When the (010) surface of Mn5FeCo6 (Cmmm) (17.9 Å film) is calculated with r²SCAN, the γ_surf is 2.41 J/m². When the (101) surface of CsRu2As2 (I4/mmm) (3.9 Å film) is calculated with HSE (remark: doubtful), the density of states within about 0.2 eV of the Fermi energy is 0.421 states/eV per atom.